First-principles data

[DFT (PBE)] ordered GeS0.5Se0.5, ultrathin sheet (remark: doubtful): E_vac − E_VBM = 4.36 eV
[hybrid DFT (HSE06)] Hf2SnS6, sheet: E_vac − E_VBM = 7.14 eV